First-principles data

r²SCAN predicts that Ti<sub>2</sub>Rb<sub>2</sub>O<sub>5</sub> (space group R32, No. 155) has a volume of 22 Å³/atom.

an independent-particle absorption spectrum (r2SCAN+rVV10, shifted to HSE06's gap) gives tetragonal BiOI (space group P4/nmm, No. 129) (gap: HSE06, wavelength: 589, thickness: 500) a calculated height of the onset of absorption above the band gap of 0.52 eV, a spread of the onset of absorption between polarisations of 0.37 eV, an absorption coefficient at 589 nm of 0.00 per μm, a limiting solar efficiency of a film 500 nm thick of 5.7 %, a refractive index at 589 nm of 2.85 and a birefringence at 589 nm of 0.292.